Computed values

Within transition-state theory on rev-vdW-DF2//r2SCAN+rVV10 (no better than guessing on published processes), the initial uptake of tricarbonyl(trimethylenemethane)ruthenium after the inhibitor methanethiol (100 Pa; a layer with a one-molecule gap in each cell wherever it stays) on clean TiN(100) versus amorphous SiO2 with a surface OH density of 4.1 per nm² (precursor supplied at 10 Pa) (remark: this method missed its lab check on sticking probabilities; first steps on ideal surfaces, not a film's selectivity; one patch of a glass that a learned potential made; the limits are for a further step that takes 1 s or no time; the reference surface relaxed to a lower form; the slab has a lower form; this approach missed its lab check on selectivity; uptake on TiN(100) is rough) is found to have a lower limit of lg(r_TiN(100)/r_SiO2) at 250 °C of -14.6, a lower limit of lg(r_TiN(100)/r_SiO2) at 350 °C of -12.4, an upper limit of the base-10 logarithm of the uptake rate on TiN(100) relative to SiO2 at 250 °C of -12.2 and an upper limit of the base-10 logarithm of the uptake rate on TiN(100) relative to SiO2 at 350 °C of -8.3.